Simulation summary

- tetragonal Ir2Sc3Zn in P4/mmm, no. 123, (101) facet, 9.1 Å thin film: DFT (PBEsol) work function 3.7 eV